formula  symmetry  system  expt.  functional  remark  result
SrMgGa₄(11-20)  P-6m2  film 11.0 angstroms in thickness  -  vdW-DF3-opt2  -  DOS near EF (about ±0.2 eV) 0.425 states/eV per atom
TcP3  Pnma  -  -  HSE06  -  theoretical energy gap 0.95 eV
CaBiO₂Cl(010)  P2₁/m  film 4.1 angstroms in thickness  -  r2SCAN  -  conduction band minimum below the vacuum level 2.76 eV
NbBr2I2  Immm  Cl substituting for Br, 1 in 12  -  PBEsol+DMFT  -  largest long-lived d-shell local moment in the paramagnetic state 0.093 μ_B; max. d-shell μ_inst 1.609 μ_B
HfSeHBr  R3m  -  -  r²SCAN+D3(BJ)  -  hole effective mass (harmonic mean over directions) 0.716 m_e
Ta₅Mo₂  -  (001) thin film, slab thickness ca. 14 Å, Miller indices {310} in the underlying cubic lattice, V substitution at the outermost Ta positions  -  PBEsol  -  mean nearest-neighbour (NN) spacing 2.634 Å; out-of-plane distance between the outermost atoms 12.65 Å; minimum distance d_min from a substitution site to any atom in the rest of the slab 2.428 Å
Mg₁₃Ag₂  P-1  -  -  HSE06  -  DOS near EF (about ±0.4 eV) 0.309 states/eV per atom
Rh2O3(II)-type aluminium oxide  -  -  Al2O3 (phase not stated): band gap = 8.8 eV (approximate)  HSE06  -  theoretical largest Eg near the Fermi energy 7.502 eV; theoretical energy of the lowest unoccupied state relative to the highest occupied state 7.502 eV
TaFeB₄  P6/mmm  -  -  r2SCAN  -  volume 8.0 A^3/atom
LiFeCl₄  I-4  -  -  PBEsol  -  hole effective mass (harmonic mean over directions) 2.057 m_e; Hill-averaged shear modulus GH 3.05 GPa; VRH Young's modulus 7.68 GPa; single-crystal elastic constant C11 7.79 GPa; single-crystal elastic constant C12 1.87 GPa; single-crystal elastic constant C13 5.59 GPa
SrYCuSe₃  Cmcm  Pd dopant on a Cu site, Pd doping level: 16.7%  -  r2SCAN  -  unit-cell parameter a 4.079 Å; b-axis lattice constant 13.64 Å; unit cell dimension c 10.59 Å; mean distance between the dopant and its 4 nearest neighbours 2.593 Å; atomic volume change ΔΩ/Ω0 0.186 %
Ba₂Sr₂Ca₃(100)  P-1  film 7.7 angstroms in thickness  -  HSE06  -  electron work function 2.48 eV
Ru₂Co  P-3m1  -  -  r2SCAN  doubtful  volume 12.9 A^3/atom
dipotassium peroxide(110)  Cmce  film 4.8 angstroms in thickness  -  HISS  -  conduction band minimum below the vacuum level 0.62 eV
YInSe₃  R3m  nanosheet, 1L  -  HSE06+D3(BJ)  doubtful  IP 5.36 eV
Ag₂RhCl₆  R-3  neutral Rh antisite on the Ag site, cell size N_atoms = 36  -  OFR2  -  DOS near EF (about ±0.4 eV) 0.634 states/eV per atom
FeCo₂Ni(11-20)  R3m  film 7.4 angstroms in thickness  -  r2SCAN  -  net magnetization 1.87 μ_B/atom
MnPd₄Cu₄(100)  I4/mmm  film 7.9 angstroms in thickness  -  PBEsol  -  E_surf 2.05 J/m²
ScRhCu₂(100)  I4/mmm  film 5.5 angstroms in thickness  -  LDA  -  DOS near EF (about ±0.2 eV) 0.700 states/eV per atom
Mn₄FeNi₅  C2/m  neutral Ni vacancy (site 3 of 3), 30-atom supercell, referenced to the pure elements  -  r2SCAN  doubtful: it includes the strain energy of another functional's geometry  ΔEf 0.77 eV
ScZr₂P  Cmcm  Sb dopant on a P site, 1 of 6 replaced  -  r²SCAN+SOC  doubtful: it includes the strain energy of another functional's geometry  substitutional energy 1.71 eV
ordered In₀.₅Ga₀.₅Se₀.₅Te₀.₅  -  Mg dopant on an In site in a sheet, 1 of 9 replaced  -  PBEsol  doubtful  substitutional energy -0.13 eV
MgPt₆Pd  Fm-3m  -  -  r2SCAN  -  unit-cell parameter a 7.856 Å
ordered LaYAl₁.₅Ga₀.₅  P-4m2  -  -  PET-OMAD-S (machine-learned potential)  -  Hill-averaged shear modulus GH 22.49 GPa; VRH Young's modulus 59.76 GPa; highest phonon frequency at q = 0 for the cell used in the calculation 239.4 cm^-1; mixing energy relative to LaYAl₂ and LaYGa₂ in the Fm-3m structure 3.605 meV atom⁻¹; Poisson's ratio (Voigt–Reuss–Hill average) 0.329; longitudinal sound speed in the polycrystalline material 4.114 km/s